Computed values

Ag$_2$PbSnS$_4$ [C2/m, no. 12], uniaxial strain ε = -0.8% along [100]
functional: PBE+D3
density of states within about 0.2 eV of the Fermi level: 0.216 states/eV per atom

MoPt2Si3 [Pmc21], +1% uniaxial strain along [100]
functional: LAK
calculated band gap: 0.0 eV

hexagonal Mo₃ReS₈ [P6̄m2, no. 187]
functional: r2SCAN+D3(BJ)
density of states within about 0.4 eV of the Fermi level: 0.258 states/eV per atom

Li$_2$VNbO$_6$ [R$\bar{3}$, no. 148]
functional: SevenNet-l3i5 (machine-learned potential)
bulk modulus: 138 GPa

TaAsCl, freestanding sheet, +3.2% uniaxial strain along the shortest lattice vector
functional: GGA-PBE
remark: doubtful: the cells may differ in a second way, such as a distortion that only some of them made, so their differences needn't come from the stated change
lowest optical phonon at the zone centre (negative if imaginary): 81.22 cm⁻¹

Y$_3$TiO$_6$ [P$\bar{6}$2m, no. 189], (0001) biaxial strain, ε = +1%
functional: r²SCAN
density of states within about 0.2 eV of the Fermi level: 0.391 states/eV per atom
spin polarisation near the Fermi level: 78.79 %
largest spin moment on one atom: 0.663 μB
energy relative to the unstrained cell: 1.350 meV/atom
mean in-plane stress, positive in tension: 1.600 GPa

HfSnSe$_4$ [Cmmm, no. 65]
functional: PET-OMat-S (machine-learned potential)
volume: 28 Å³ per atom

InGaAlP$_3$ [Cm, no. 8], uniaxial strain ε = -0.5% along [010]
functional: PBE+D3(BJ)
remark: doubtful
mean electron effective mass: 0.36 electron masses

B2 PdLi
functional: GGA-PBEsol
formation energy: -0.4 eV per atom

BaTaInSi2 [Cmmm]
functional: GGA-PBE
density: 6.904 g/cm³
mean distance to the nearest neighbour: 2.762 Å
lattice constant a: 11.16 Å
lattice constant b: 11.34 Å
lattice constant c: 3.720 Å
mean distance from the Ta site to its 6 nearest neighbours: 2.685 Å

wurtzite gallium antimonide [P6$_3$mc, no. 186]
functional: GGA-PBE
volume: 30 Å³ per atom

Sr$_2$BiNbO$_6$ [Pmm2, no. 25], lattice parameters set to Ba$_2$BiNbO$_6$ values
functional: GGA-PBEsol
remark: doubtful
hole mass (harmonic mean over directions): 1.071 m_e

Ge$_2$VSbS$_5$ [P3m1, no. 156]
functional: LDA
largest spin moment on one atom: 2.232 μB

MgLiP [Pnma, no. 62]
functional: GGA-PBEsol
hole mass (harmonic mean over directions): 0.325 m_e

PbSi2N4 [P21/m]
functional: PET-OMAD-S (machine-learned potential)
volume: 13 Å³ per atom

SrPbRu$_2$O$_6$ [Pmma, no. 51], ordered, space group Pmma, 33% unlike pairs
functional: GGA-PBE
formation energy: -1.4 eV per atom

Co3Mn2S2 [R-3m], -4.5% biaxial strain in the (0001) plane, other dimensions held
functional: GGA-PBEsol
net magnetic moment: 1.0 μB per atom

Ge$_2$Si$_2$C [R3m, no. 160]
functional: optB86b-vdW
calculated band gap: 0.0 eV

Ga$_3$AlP$_4$ [Amm2, no. 38], (001) biaxial strain, ε = +2%
functional: PBE0@PBE
calculated band gap: 2.8 eV

MgZnSiGeO$_6$ [R3, no. 146], (0001) biaxial strain, ε = +1.5%
functional: PET-OMat-S+D3(BJ) (machine-learned potential)
energy relative to the unstrained cell: 6.206 meV/atom
mean in-plane stress, positive in tension: 6.846 GPa

In$_2$GaAlO$_6$ [R3, no. 146]
functional: GGA-PBEsol
calculated band gap: 2.2 eV

Li$_2$TaVO$_6$ [R3, no. 146]
functional: GGA-PBEsol
calculated band gap: 2.4 eV

Ba$_2$TiSnO$_6$ [P4/mmm, no. 123], (100) biaxial strain, ε$_∥$ = -2.4%, ε$_⊥$ = 0
functional: HSE
remark: doubtful: it includes the strain energy of another functional's geometry
energy relative to the unstrained cell: -4.044 meV/atom

CdZnSeTe [Pmm2, no. 25], (100) biaxial strain, ε$_∥$ = -2.4%, ε$_⊥$ = 0
functional: Stillinger-Weber (force field)
lowest optical phonon at the zone centre (negative if imaginary): 97.19 cm⁻¹